We ran optB88-vdW on GeSi7TaW3 [#8] and found that its density of states within about 0.4 eV of the Fermi level is 0.215 states/eV per atom.
When PtS2 [#205] is calculated with rVV10, the density of states within about 0.4 eV of the Fermi level is 0.736 states/eV per atom, the shear modulus (Hill average) is 41.49 GPa, the Young's modulus (Hill average) is 112.1 GPa, the energy relative to the octahedral (1T) structure is 237.5 meV/atom, the Poisson's ratio (Hill average) is 0.350 and the longitudinal speed of sound in a polycrystal is 4.716 km/s.
When Mo2Te8TiW [#6] (+1.5% isotropic strain within the (010) plane) is calculated with PBE+D3(BJ), the density of states within about 0.4 eV of the Fermi level is 0.451 states/eV per atom, the energy relative to the unstrained cell is 3.391 meV/atom and the mean in-plane stress, positive in tension is 1.435 GPa.
When MoAl5 [P6322] (+2% uniaxial strain along [0001]) is calculated with TPSS, the density of states within about 0.4 eV of the Fermi level is 0.206 states/eV per atom, the energy relative to the unstrained cell is 4.896 meV/atom and the uniaxial stress, positive in tension is 5.090 GPa.
When NbO8TiW2 [#35] is calculated with WC, the density of states within about 0.4 eV of the Fermi level is 0.380 states/eV per atom.
We ran revTPSS on Bi2LaLiO7 [#119] (remark: doubtful) and found that its density of states within about 0.4 eV of the Fermi level is 0.090 states/eV per atom.
We ran LDA+U on MoO6V2 [#136] and found that its density of states within about 0.4 eV of the Fermi level is 0.332 states/eV per atom, its spin polarisation near the Fermi level is -5.18 % and its largest spin moment on one atom is 1.108 μB.
We ran LDA on Mo3NbS8 [#187] and found that its density of states within about 0.4 eV of the Fermi level is 0.201 states/eV per atom.
When Al5Cu [#164] (uniaxial strain ε = -1.5% along [0001]) is calculated with r2SCAN, the density of states within about 0.4 eV of the Fermi level is 0.337 states/eV per atom and the uniaxial stress, positive in tension is -2.271 GPa.
When ordered WReS0.5Se3.5 [#156] is calculated with r2SCAN+D3(BJ), the density of states within about 0.4 eV of the Fermi level is 0.512 states/eV per atom.
When HfNb3O8 [#71] (-1.6% isotropic strain within the (001) plane) is calculated with PBE, the density of states within about 0.4 eV of the Fermi level is 0.446 states/eV per atom.
We ran PBEsol on CoIr [#166] (-2.4% (0001) biaxial strain, out-of-plane dimension fixed) and found that its density of states within about 0.4 eV of the Fermi level is 1.241 states/eV per atom, its largest spin moment on one atom is 1.312 μB, its energy relative to the unstrained cell is 38.62 meV/atom and its mean in-plane stress, positive in tension is -22.04 GPa.
When orthorhombic Co2Si is calculated with PBEsol, the density of states within about 0.4 eV of the Fermi level is 0.993 states/eV per atom, the spin polarisation near the Fermi level is -3.98 % and the largest spin moment on one atom is 0.299 μB.
When AuCu9Sn2 [#156] is calculated with PBEsol (remark: doubtful), the density of states within about 0.4 eV of the Fermi level is 0.334 states/eV per atom.
We ran PBEsol on MoN3Nb2 [#187] and found that its density of states within about 0.4 eV of the Fermi level is 0.359 states/eV per atom.
We ran GFN1-xTB (tight binding) on Mo2NbS8W [#44] (remark: doubtful: it relaxed to a cell whose proportions differ from the given one's by over 8%) and found that its density of states within about 0.4 eV of the Fermi level is 0.293 states/eV per atom.
We ran r2SCAN on Al9Ta2Ti [#69] and found that its density of states within about 0.4 eV of the Fermi level is 0.248 states/eV per atom.
We ran PBEsol on GeIn4La3 [#140] and found that its density of states within about 0.4 eV of the Fermi level is 0.629 states/eV per atom.
When ReS2Se2Ti [#6] (-2% isotropic strain within the (001) plane) is calculated with LDA, the density of states within about 0.4 eV of the Fermi level is 0.450 states/eV per atom.
When LaRu4P12 [Im-3] (-0.5% uniaxial strain along [001]) is calculated with r2SCAN, the density of states within about 0.4 eV of the Fermi level is 0.204 states/eV per atom, the energy relative to the unstrained cell is 0.313 meV/atom and the uniaxial stress, positive in tension is -1.317 GPa.
When ordered WNbSe0.5Te3.5 [#6] is calculated with LDA, the density of states within about 0.4 eV of the Fermi level is 0.410 states/eV per atom.
When SbSiSr [#146] (under 1 GPa) is calculated with PBEsol, the density of states within about 0.4 eV of the Fermi level is 0.440 states/eV per atom.
When IrO4Ti [#14] is calculated with PBEsol+U, the density of states within about 0.4 eV of the Fermi level is 0.374 states/eV per atom.
When Pb3Y5 [#193] is calculated with SCAN, the density of states within about 0.4 eV of the Fermi level is 0.593 states/eV per atom.